Simulation summary

| formula | case | method | remark | result |
|---|---|---|---|---|
| bare W(110) surface | tetrakis(dimethylamido)hafnium adsorbed on a full inhibitor layer of tris(dimethylamino)(methyl)silane (bound by SiMe(NMe2)3 → SiC5H15N2* + C2H6N*; 1.3 per nm²), simulation cell cross-section 1.48 nm² | transition-state theory on r2SCAN+rVV10 | not checked against measurements; the inhibitors move aside, over an unknown barrier; with estimated vibrations | activation energy of non-dissociative desorption at 250 °C (Arrhenius) 0.82 eV; log10 of the attempt frequency for molecular desorption in s⁻¹ at 250 °C 19.1; log10 of the rate coefficient for molecular desorption in s⁻¹ at 150 °C 9.3; log10 of the rate coefficient for molecular desorption in s⁻¹ at 250 °C 11.2; log10 of the rate coefficient for molecular desorption in s⁻¹ at 350 °C 12.5 |
| a-HfO<sub>2</sub> with 6.7 F/nm² | MoO2Cl2 adsorbed on a full inhibitor layer of butanethiol (bound by BuSH + F* → C4H9S* + HF; 4.2 per nm²), less one molecule per cell,, simulation cell cross-section 1.19 nm² | transition-state theory on optB88-vdW//r2SCAN+rVV10 | not checked against measurements; one patch of a glass that a learned potential made; the slab has a lower form; with estimated vibrations | activation energy of non-dissociative desorption at 400 °C (Arrhenius) 1.00 eV; log10 of the rate coefficient for molecular desorption in s⁻¹ at 250 °C 8.3; log10 of the rate coefficient for molecular desorption in s⁻¹ at 400 °C 10.5; log10 of the rate coefficient for molecular desorption in s⁻¹ at 550 °C 11.8 |
| bare Ru(0001) | bis(ethylcyclopentadienyl)ruthenium adsorbed on a full inhibitor layer of (diethylamino)trimethylsilane (bound by SiMe3(NEt2) → SiC7H18N* + ½ H2; 1.9 per nm²), less one molecule per cell,, 1.57 nm² cell | transition-state theory on rev-vdW-DF2//r2SCAN+rVV10 | not checked against measurements; the inhibitors move aside, over an unknown barrier; with estimated vibrations | activation energy of non-dissociative desorption at 250 °C (Arrhenius) 2.36 eV; log10 of the rate coefficient for molecular desorption in s⁻¹ at 150 °C -9.7; log10 of the rate coefficient for molecular desorption in s⁻¹ at 250 °C -4.3; log10 of the rate coefficient for molecular desorption in s⁻¹ at 350 °C -0.7 |
| amorphous SiO<sub>2</sub> film surface with an areal OH density of 4.1/nm² | (1,3-cyclohexadiene)(methylcyclopentadienyl)iridium adsorbed on a full inhibitor layer of (dimethylamino)trimethylsilane (bound by SiMe3(NMe2) + H* → SiC3H9* + C2H7N; 2.8 per nm²), less one molecule per cell,, simulation cell cross-section 1.45 nm² | transition-state theory on r2SCAN+rVV10 | not checked against measurements; one patch of a glass that a learned potential made; the slab has a lower form; with estimated vibrations | activation energy of non-dissociative desorption at 250 °C (Arrhenius) 0.60 eV; log10 of the attempt frequency for molecular desorption in s⁻¹ at 250 °C 18.3; log10 of the rate coefficient for molecular desorption in s⁻¹ at 150 °C 11.1; log10 of the rate coefficient for molecular desorption in s⁻¹ at 250 °C 12.5 |